Simulation summary

[DFT (PBEsol)] trigonal GeSi3C3Sn [P3m1], neutral missing silicon atom (site 2 of 3), 32-atom simulation cell, with respect to the elemental phases (remark: doubtful): E_form = -0.82 eV
[r2SCAN meta-GGA] monoclinic NiFe [C2/m], (001) slab, film thickness 17.0 Å: density of states within about 0.2 eV of the Fermi energy = 0.692 states/eV per atom, spin polarization near the Fermi level = -58.92 %, largest atomic spin magnetic moment = 3.111 μB
[RPBE] strontium (Sr), (10-10) slab, ≈7-Å-thick layer: density of states within about 0.2 eV of the Fermi energy = 1.415 states/eV per atom
[DFT-LDA] trigonal PbCdSnTe3 [P3m1], neutral missing tellurium atom (next to 3 Pb and 3 Sn), 24 atoms per supercell: density of states within about 0.4 eV of the Fermi energy = 0.312 states/eV per atom
[PBE0@PBE] monoclinic aluminium trichloride (AlCl3) [C2/m], 2D form, 3-layer stack: electron affinity χ = 1.70 eV
[DFT-LDA] monoclinic HfSSe [C2/m]: V/N = 22.1 Å³/atom
[DFT (PBEsol)] In2AlNP2 [P3m1], neutral Al vacancy, 24-atom cell: calculated gap between the highest occupied and lowest unoccupied levels = 0.000 eV
[r2SCAN meta-GGA] Ti4SSe7 [Pm], P substituting for Se (site 7 of 7), 1 in 28: density of states within about 0.4 eV of the Fermi energy = 0.291 states/eV per atom
[RPBE] orthorhombic Al2GaAs3 [Imm2], (010) slab, film thickness 18.3 Å: calculated bandgap energy = 1.05 eV
[HSE06@PBE] PbSnSTe [R3m], (11-20) surface, 6.6 Å film: calculated lowest direct bandgap = 1.073 eV
[r2SCAN meta-GGA] orthorhombic MoFe2B4 [Immm], (001) slab, film thickness 6.2 Å: density of states within about 0.2 eV of the Fermi energy = 0.314 states/eV per atom, spin polarization near the Fermi level = -25.43 %, largest atomic spin magnetic moment = 1.983 μB
[PBE+D3(BJ)] 1T-tantalum disulphide [P-3m1], 2D form, 5-layer stack: cleavage energy = 0.63 J/m^2
[DFT (PBEsol)] trigonal In3AsSb2 [P-3m1]: cell length a = 4.122 Å, lattice parameter c = 10.54 Å, mass density = 7.097 g/cm^3, avg. NN distance r_NN = 2.916 Å, shortest interatomic distance = 2.840 Å
[rev-vdW-DF2] monoclinic Nb6As5P [C2], germanium at the arsenic position (site 1 of 3), sublattice concentration 1/15: calculated gap between the highest occupied and lowest unoccupied levels = 0.000 eV
[optB86b-vdW] Sc2SeTe2 [R-3m]: V/N = 26.9 Å³/atom
[DFT (PBEsol)] tetragonal PtCu2 [I4/mmm], (001) slab, film thickness 9.8 Å: density of states within about 0.2 eV of the Fermi energy = 0.412 states/eV per atom
[PBE+D3(BJ)] orthorhombic plumbous oxide (PbO) [Pmn21], 2D form, 4-layer stack: cleavage energy = 0.42 J/m^2
[PBE+D3(BJ)] BiSbSeTe2 [R3m], neutral Bi vacancy, under +2.4% of biaxial strain in the (0001) plane, 35-atom cell, from the pure elements: E_form = 2.66 eV
[r2SCAN meta-GGA] Fe2AlB2 MAB phase, (100) slab, film thickness 5.8 Å (remark: doubtful: it includes the strain energy of another functional's geometry): surface energy = 3.16 J/m^2
[DFT-LDA] cubic ordered InSb0.25As0.75 [P-43m] (remark: doubtful: it includes the strain energy of another functional's geometry): heat of formation = -0.13 eV per atom
[DFT (PBEsol)] Nb2AlC MAX phase, zinc at the aluminum position, sublattice concentration 1/8: cell length a = 3.089 Å, lattice parameter c = 13.83 Å, ⟨d_NN⟩ (dopant site, 12-fold coordination) = 2.970 Å, lattice volume change on a per-atom basis = -0.053 %
[r2SCAN meta-GGA] trigonal SrAl2Si2 [P-3m1], gallium at the aluminum position, sublattice concentration 1/12: density of states within about 0.4 eV of the Fermi energy = 0.110 states/eV per atom
[DFT-LDA] monoclinic ordered Hf0.5Zr0.5S2 [C2/m], 2D form, 3-layer stack: ionisation energy = 6.56 eV
[r2SCAN meta-GGA] orthorhombic Mg14MoGa [Amm2], neutral hydrogen at an interstitial site, 32 atoms per supercell: density of states within about 0.4 eV of the Fermi energy = 0.480 states/eV per atom